Crystal & Space group & Case & Functional & Charge-state transition level (1-/2-) referenced to the VBM [eV] & Charge-state transition level (1-/2-) under the CBM [eV] \\
\hline
C & No. 227 & O–Be defect pair (O$_{C}$–Be$_{C}$), net magnetization 1 μB (q = -1), 0 μB (q = -2) & DD-r2SCAN & 4.78 & 0.81 \\